r2SCAN+rVV10 run on pseudomorphic Zr on W(100), 2 monolayers (remark: the slab's magnetism may be an artefact) finished: work function (WF) = 4.10 eV, shortest distance between the first layer and substrate W atoms = 2.91 angstrom, Bader charge q per atom, first atomic layer = 0.90 e, top-layer spin magnetic moment per atom (Hirshfeld, absolute value) = 0.61 μ_B, d-band centre of the outermost atomic layer, referenced to the Fermi energy = 1.57 eV
HSE06 hybrid DFT run on diamond cubic silicon, silicon vacancy, most stable geometry for each charge state (remark: the spin is unsure) finished: ε(0/-1) − E_VBM at ΔV/V = -1.5% (hydrostatic) = 0.811 eV, ε(0/-1) − E_VBM at ΔV/V = +1.5% (hydrostatic) = 0.792 eV, Ev-referenced 0/-1 charge-state transition energy at -2% biaxial strain in the (001) plane, most favourable orientation = 0.890 eV, Ev-referenced 0/-1 charge-state transition energy at +2% biaxial strain in the (001) plane, most favourable orientation = 0.668 eV, (0/-1) charge transition level above the VBM at -1% strain under uniaxial stress along [110], most favorable defect orientation = 0.690 eV, (0/-1) charge transition level above the VBM at +1% strain under uniaxial stress along [110], most favorable defect orientation = 0.770 eV
transition-state theory on r2SCAN+rVV10 run on pristine TiN(100), tricarbonyl(trimethylenemethane)ruthenium adsorbed on a full inhibitor layer of thiophene (bound by thiophene → C4H3S* + ½ H2; 3.9 per nm²), less one molecule per cell,, supercell area of 1.78 nm² (remark: not checked against measurements; with estimated vibrations) finished: Arrhenius E_des for intact molecular desorption at 250 °C = 1.22 eV, log10 A (s⁻¹), molecular desorption, 250 °C = 17.5, log10 of the rate coefficient for molecular desorption in s⁻¹ at 150 °C = 2.9, log10 of the rate coefficient for molecular desorption in s⁻¹ at 250 °C = 5.7, log10 of the rate coefficient for molecular desorption in s⁻¹ at 350 °C = 7.6
r2SCAN + T-matrix and Boltzmann transport run on 3C-silicon carbide (space group F-43m), nickel-on-silicon substitution, q = +2, defect density 1×10²⁰ cm⁻³, without phonon-carrier scattering (remark: this method missed its lab check on dopants that give free carriers; the defect's scattering is probably a little low; may not be converged in the phonon mesh) finished: relative decrease in lattice thermal conductivity κL at 300 K = 50 %, defect contribution to the thermal resistivity at 300 K = 2.0 m K/kW